{"compound": "CuPSe3Tl", "space_group": "P21/c", "method": "DFT-r2SCAN", "calculated minimum direct band gap [eV]": 2.03}
{"compound": "CaNi2O5", "space_group": "P-1", "method": "r2SCAN+U", "formation energy from the elements [eV/atom]": -1.4}
{"compound": "LaZn3N3", "space_group": "P63/m", "method": "DFT-HSE06", "formation energy from the elements [eV/atom]": -0.4}
{"compound": "BaO7Pr2Sc2", "space_group": "P42/mnm", "method": "DFT-r2SCAN", "average volume per atom [Å³/atom]": 14}
{"compound": "As2CdHf", "space_group": "P-4m2", "method": "DFT-r2SCAN", "net magnetization [μ_B/atom]": 0.0}
{"compound": "ClO3SrV", "space_group": "Pnma", "method": "DFT-r2SCAN", "average volume per atom [Å³/atom]": 15}
{"compound": "MgN2Zr", "space_group": "I-42d", "method": "DFT-r2SCAN", "net magnetization [μ_B/atom]": 0.0}
{"compound": "B2BaO6Pd", "space_group": "R-3", "method": "DFT-r2SCAN", "average volume per atom [Å³/atom]": 12}
{"compound": "ClO3Rb", "space_group": "R3m", "method": "DFT-PBE", "net magnetization [μ_B/atom]": 0.0}
{"compound": "NaS2Sc", "space_group": "R-3m", "method": "DFT-HSE06", "calculated bandgap [eV]": 2.7}
{"compound": "Ca5P8", "space_group": "C2/m", "method": "DFT-r2SCAN", "net magnetization [μ_B/atom]": 0.0}
{"compound": "Al2Mg2S5", "space_group": "P-3m1", "method": "r2SCAN+rVV10", "net magnetization [μ_B/atom]": 0.0}
{"compound": "Ba2Br6Sn", "space_group": "P-3m1", "method": "r2SCAN+rVV10", "average volume per atom [Å³/atom]": 39}
{"compound": "Ir2InBi2", "space_group": "P63/mmc", "method": "DFT-r2SCAN", "elastic shear modulus [GPa]": 32, "Young's modulus of elasticity [GPa]": 89}
{"compound": "Sc2Ti2Ru7As6", "space_group": "Fmmm", "method": "DFT-r2SCAN", "average volume per atom [Å³/atom]": 15}
{"compound": "CoCuF6", "space_group": "Pnn2", "method": "DFT-r2SCAN", "net magnetization [μ_B/atom]": 0.0}